[r²SCAN] orthorhombic RuCu2 (Cmcm): density of states within about 0.4 eV of the Fermi energy = 0.943 states/eV per atom, free-carrier plasma energy averaged over all directions = 3.955 eV, direction-averaged ρλ = 9.708 10⁻¹⁶ Ω m²
[HISS+SOC] tetragonal RbMg4Sb3 (P4/mmm), at 2 GPa: minimum optical phonon frequency ω_min at the Γ point (imaginary modes negative) = 53.03 cm⁻¹
[PBEsol] CsCl-type ScRh: K_0 = 154 GPa
[r²SCAN] monoclinic Sc4CO (P2/m): ΔH_f = -1.4 eV/atom
[PBEsol] tetragonal ZrPd2Si2 (I4/mmm): density of states within about 0.2 eV of the Fermi energy = 0.539 states/eV per atom, G_H = 60.58 GPa, aggregate Young's modulus Y (VRH) = 163.1 GPa, C11 = 221.5 GPa, C12 = 138.5 GPa, C13 = 150.9 GPa
[RPA@r²SCAN] anatase-type ZrO2: ΔH_f = -3.6 eV/atom; vs experiment: ZrO2 (baddeleyite, P21/c): formation enthalpy = -1100.6 kJ/mol
[PBEsol] scheelite-type BaWO4 (I41/a), +3% biaxial strain in the (001) plane, other dimensions held: calculated smallest direct gap = 4.709 eV
[r²SCAN-L] rhombohedral CaAg2Ge (R-3m): calculated band gap E_g = 0.0 eV